DFT results

At the r2SCAN+D3(BJ) level, a sheet of NbS2 in P-6m2 (1 layer) shows a density of states within about 0.2 eV of the Fermi energy of 0.931 states/eV per atom.

At the r2SCAN level, a film with its surfaces parallel to the (010) planes of Au3In2Sn (about 8 Å thick (on the ordered crystal's own axes), with Bi for the outermost In) shows a vacuum work function of 4.19 eV.

At the HSEsol level, a substitutional Li impurity at the Mg site (LiMg) in orthorhombic SrMg2Rh in Cmcm, no. 63 (1 in 16) shows a density of states within about 0.4 eV of the Fermi energy of 0.406 states/eV per atom.

According to r2SCAN, a substitutional Cd impurity at the Tl site (CdTl) in orthorhombic TlHgAsS3 in Cmce, no. 64 (25% Cd) has a length of lattice vector a of 8.338 angstrom, a unit-cell edge length b of 8.949 angstrom, a mean distance between the dopant and its 9 nearest neighbours of 3.279 angstrom and a relative change in volume per atom of -1.507 %.